indium zinc oxide (amorphous, 5 In per 1 Zn), In atom (bonded to 6 O; 2.54 Å from the defect) (the lower in coupling of 2 such) at interstitial H (charge +1; as a hydroxyl; nearest metals Zn at 2.2 Å, In at 2.5 Å, In at 2.5 Å, Zn at 2.7 Å and In at 2.8 Å) / HSE06 on r2SCAN geometries (remark: such values missed their lab check, which had only other elements; a learned potential made the glass; the sign means little, as η is near 1) / ¹¹⁵In quadrupole coupling C_Q (eQV_zz/h) 121 MHz
indium gallium oxide (amorphous, 2 In per 1 Ga), In atom (bonded to 4 O at 2.02 to 2.21 Å), quenched sample no. 1, free of defects / HSE06 on r2SCAN geometries (remark: such values missed their lab check, which had only other elements; a learned potential made the glass) / ¹¹⁵In quadrupole coupling C_Q (eQV_zz/h) -398 MHz
indium zinc oxide (amorphous, 1 In per 5 Zn), In atom (neighbours O at 2.12, 2.17, 2.20 and 2.33 Å; H at 1.73 Å; nearest metal Zn at 3.02 Å; 1.73 Å from the defect) at an O vacancy holding one H (charge -1; as H on metal; the missing O was bonded to 3 In; nearest metals In at 2.1 Å, In at 2.1 Å, In at 2.3 Å, In at 3.5 Å and Zn at 3.5 Å) / HSE06 on r2SCAN geometries (remark: such values missed their lab check, which had only other elements; a learned potential made the glass; it may ionize in a larger cell; metals trap two of the electrons, and in HSE06 such forms are almost never as stable as charge +1) / ¹¹⁵In quadrupole coupling C_Q (eQV_zz/h) -352 MHz / EFG asymmetry parameter η 0.85
amorphous oxide with a metal composition of In:Ga:Zn = 1:1:2, In atom (bonded to 6 O at 2.07 to 2.41 Å), quenched sample no. 3, free of defects / HSE06 on r2SCAN geometries (remark: such values missed their lab check, which had only other elements; a learned potential made the glass) / ¹¹⁵In quadrupole coupling C_Q (eQV_zz/h) 315 MHz
amorphous InGaZnO4, In atom (bonded to 6 O; 3.94 Å from the defect) at an O vacancy holding one H (charge -1; as H on metal; the missing O was bonded to 1 In, 1 Ga and 1 Zn; nearest metals Ga at 1.8 Å, Zn at 2.1 Å, In at 2.6 Å, Zn at 2.7 Å and Zn at 3.3 Å) / HSE06 on r2SCAN geometries (remark: such values missed their lab check, which had only other elements; a learned potential made the glass; it may ionize in a larger cell; metals trap two of the electrons, and in HSE06 such forms are almost never as stable as charge +1; includes a lasting rearrangement of the glass; the sign means little, as η is near 1) / ¹¹⁵In quadrupole coupling C_Q (eQV_zz/h) -224 MHz
amorphous In-Ga-Zn oxide (In:Ga:Zn = 5:1:6), In atom (bonded to 5 O; 3.27 Å from the defect) at interstitial H (charge -1; as H on metal; nearest metals In at 1.9 Å, Zn at 1.9 Å, Zn at 3.0 Å, In at 3.1 Å and In at 3.3 Å) / r²SCAN (remark: such values missed their lab check, which had only other elements; a learned potential made the glass; usually not the lowest form at this charge) / ¹¹⁵In quadrupole coupling C_Q (eQV_zz/h) -96 MHz / EFG asymmetry parameter η 0.75
amorphous oxide with a metal composition of In:Ga:Zn = 3:2:1, In atom (neighbours O at 2.16, 2.24, 2.24, 2.24, 2.26 and 2.40 Å; H at 1.86 Å; nearest metal In at 3.06 Å; 1.86 Å from the defect) at interstitial H (charge -1; as H on metal; nearest metals In at 1.9 Å, In at 1.9 Å, Zn at 2.7 Å, In at 3.2 Å and In at 3.3 Å) / r²SCAN (remark: such values missed their lab check, which had only other elements; a learned potential made the glass; usually not the lowest form at this charge) / ¹¹⁵In quadrupole coupling C_Q (eQV_zz/h) -175 MHz / EFG asymmetry parameter η 0.45
a-In2O3, In atom (neighbours O at 2.04, 2.11, 2.11, 2.14 and 2.17 Å; nearest metal In at 3.10 Å; 2.07 Å from the defect) at an O vacancy (charge +2; the missing O was bonded to 3 In; nearest metals In at 2.1 Å, In at 2.1 Å, In at 2.3 Å, In at 3.5 Å and In at 3.6 Å) / LAK on r2SCAN geometries (remark: such values missed their lab check, which had only other elements; a learned potential made the glass; includes a lasting rearrangement of the glass) / ¹¹⁵In quadrupole coupling C_Q (eQV_zz/h) 184 MHz / EFG asymmetry parameter η 0.58
amorphous oxide with a metal composition of In:Ga:Zn = 3:1:2, In atom (with a share of the trapped electrons; neighbours O at 2.05, 2.18, 2.23 and 2.25 Å; nearest metal In at 2.88 Å; 5.35 Å from the defect) at interstitial H (charge -1; as a hydroxyl; nearest metals Zn at 2.3 Å, Zn at 2.5 Å, In at 2.8 Å, In at 2.8 Å and Zn at 2.9 Å) / r²SCAN (remark: such values missed their lab check, which had only other elements; a learned potential made the glass; it may ionize in a larger cell; metals trap two of the electrons, and in HSE06 such forms are almost never as stable as charge +1; the sign means little, as η is near 1) / ¹¹⁵In quadrupole coupling C_Q (eQV_zz/h) -237 MHz / EFG asymmetry parameter η 0.93
indium gallium oxide (amorphous, 3 In per 1 Ga), In atom (bonded to 6 O; 2.47 Å from the defect) at interstitial H (charge -1; as a hydroxyl; nearest metals Ga at 2.5 Å, Ga at 2.5 Å, In at 2.5 Å, In at 2.6 Å and In at 2.7 Å) / LAK on r2SCAN geometries (remark: such values missed their lab check, which had only other elements; a learned potential made the glass; metals trap two of the electrons, and in HSE06 such forms are almost never as stable as charge +1; the sign means little, as η is near 1) / ¹¹⁵In quadrupole coupling C_Q (eQV_zz/h) -171 MHz
amorphous oxide with a metal composition of In:Ga:Zn = 2:1:1, In atom (bonded to 6 O; 3.91 Å from the defect) at an O vacancy (charge 0; the missing O was bonded to 1 In, 1 Ga and 1 Zn; nearest metals Ga at 1.4 Å, In at 1.8 Å, Zn at 2.0 Å, In at 3.6 Å and In at 3.8 Å) / LAK on r2SCAN geometries (remark: such values missed their lab check, which had only other elements; a learned potential made the glass) / ¹¹⁵In quadrupole coupling C_Q (eQV_zz/h) -107 MHz
amorphous oxide with a metal composition of In:Ga:Zn = 1:3:2, In atom (bonded to 5 O at 2.05 to 2.32 Å), quenched sample no. 7, free of defects / LAK on r2SCAN geometries (remark: such values missed their lab check, which had only other elements; a learned potential made the glass) / ¹¹⁵In quadrupole coupling C_Q (eQV_zz/h) -346 MHz
amorphous oxide with a metal composition of In:Ga:Zn = 1:2:1, In atom (with a share of the trapped electrons; neighbours O at 2.23, 2.24 and 2.33 Å; nearest metal Zn at 3.00 Å; 2.3 Å from the defect) at an O vacancy holding one H (charge -1; as H on metal; the missing O was bonded to 3 In and 1 Ga; nearest metals Ga at 2.3 Å, In at 2.3 Å, In at 2.4 Å, In at 2.5 Å and Zn at 3.1 Å) / HSE06 on r2SCAN geometries (remark: such values missed their lab check, which had only other elements; a learned potential made the glass; it may ionize in a larger cell; metals trap two of the electrons, and in HSE06 such forms are almost never as stable as charge +1; includes a lasting rearrangement of the glass) / ¹¹⁵In quadrupole coupling C_Q (eQV_zz/h) -288 MHz / EFG asymmetry parameter η 0.70
amorphous oxide with a metal composition of In:Ga:Zn = 3:1:1, In atom (bonded to 5 O; to 6 O without the defect; 3.75 Å from the defect) at an O vacancy holding two H (charge 0; as two H on metals; the missing O was bonded to 3 In and 1 Ga; nearest metals Ga at 1.8 Å, In at 2.3 Å, In at 2.7 Å, In at 2.7 Å and In at 3.4 Å) / HSE06 on r2SCAN geometries (remark: such values missed their lab check, which had only other elements; a learned potential made the glass) / ¹¹⁵In quadrupole coupling C_Q (eQV_zz/h) 219 MHz
amorphous In-Ga-Zn oxide (In:Ga:Zn = 10:1:1), In atom (bonded to 6 O; 2.88 Å from the defect) at interstitial H (charge -1; as H on metal; nearest metals In at 1.9 Å, In at 2.3 Å, In at 2.9 Å, Ga at 3.1 Å and Ga at 3.4 Å) / LAK on r2SCAN geometries (remark: such values missed their lab check, which had only other elements; a learned potential made the glass; usually not the lowest form at this charge) / ¹¹⁵In quadrupole coupling C_Q (eQV_zz/h) 207 MHz
amorphous In-Ga-Zn oxide (In:Ga:Zn = 4:1:1), In atom (bonded to 6 O at 2.09 to 2.44 Å), defect-free, quenched sample 2 / LAK on r2SCAN geometries (remark: such values missed their lab check, which had only other elements; a learned potential made the glass) / ¹¹⁵In quadrupole coupling C_Q (eQV_zz/h) 212 MHz